Formula  Case  Theory  Remark  Energy of the initial state relative to the neutral dangling bond alone and H2 in the gas [eV]  Energy of the transition state relative to the neutral dangling bond alone and H2 in the gas [eV]  Energy of the final state relative to the neutral dangling bond alone and H2 in the gas [eV]  Reaction energy from separated reactants to separated products [eV]
unsaturated bond on a Si atom bonded to three O atoms, close to the interface of SiO2 on Si0.5Ge0.5(001) strained to match Si  3.6 Å into the amorphous SiO2 from interface 2, total charge 0, reaction: Si• + H2 → Si-H + H  r2SCAN  one path at one site in one model; the same calculation in HSE06 missed its lab check  -0.02  0.44  0.37  0.44